Calculated properties

Formula	Symmetry	Case	Functional	Remark	Surface energy [J/m2]
trigonal EuAl$_2$Ge$_2$	P$\bar{3}$m1, no. 164	(11$\bar{2}$0) face, 8.4 Å film	HSE12	doubtful: it includes the strain energy of another functional's geometry	0.85
orthorhombic ordered W$_{0.5}$Mo$_{0.5}$	Amm2, no. 38	(010) face, 4.4 Å film	r2SCAN+SOC	-	3.14
Al6AsSb5	C2	(100) surface, 19.3 Å film	HSE06	-	0.62
U2Ir2Sn	P4/mbm	(100) surface, 7.6 Å film	BEEF-vdW	doubtful: it includes the strain energy of another functional's geometry	1.64